formula & case & functional & remark & bond length d(O-Ga) [Å] & bond length d(O-Zn) [Å] & bond length d(O-In) [Å] & O–In bond length to the adsorbate [Å] \\
\hline
pristine surface of amorphous InGaZnO$_{4}$ & surface O atom (bonded to Ga, Zn and In, and to In of the adsorbate; 1.8 Å below the adsorbate-free surface's top heavy atom) beside intact adsorbed InCl3, at a coverage of 0.86/nm² & r2SCAN+rVV10 & one small patch, and a learned potential made the glass & 1.89 & 2.01 & 2.33 & 2.21 \\